Task: estimate the HSE06+D3(BJ) result for monoclinic C2F3N (P2_1/c, monoclinic) (at a pressure of 1.5 GPa).
Answer: calculated smallest direct gap 8.643 eV

Task: estimate the HSE06 hybrid DFT result for monoclinic MgZnGeO4 (Cm, monoclinic) (lattice parameters set to MgZnHfO4 values) (remark: doubtful: a control may not isolate what it is meant to, or may not be quite as described).
Answer: calculated smallest direct gap 2.925 eV and median energy of the optical transitions 10.16 eV

Q: What does MS2 give for cubic LiLuNiPb (F-43m, cubic) (under biaxial strain of +0.5% in the (001) plane) (remark: doubtful: the k-points may have missed a band edge, or a crossing of bands)?
A: The calculated smallest direct gap is 0.960 eV.

Task: estimate the GW (G₀W₀@r²SCAN) result for orthorhombic ordered AlP0.875As0.125 (Fmm2, orthorhombic).
Answer: calculated smallest direct gap 2.386 eV

Q: What does HSE06 hybrid DFT give for orthorhombic ordered MgSe0.125Te0.875 (Fmm2, orthorhombic) (under biaxial strain of -0.75% in the (100) plane)?
A: The calculated smallest direct gap is 3.167 eV, the hole mass (harmonic mean over directions) is 0.460 m_e, the energy relative to the unstrained cell is 0.741 meV/atom and the mean in-plane stress, positive in tension is -0.477 GPa.

Q: What does HSE06 hybrid DFT give for Ba3ZnTaNbO9 (P3m1) (on the lattice of Sr3ZnTaNbO9)?
A: The calculated smallest direct gap is 4.944 eV.

Q: What does DD-RSH-CAM give for SnH2F2 (C2/c) (at 2 GPa)?
A: The calculated smallest direct gap is 7.957 eV.

Q: What does DD-r²SCANH+SOC give for orthorhombic C6H4FN3 (Fdd2, orthorhombic)?
A: The calculated smallest direct gap is 5.804 eV.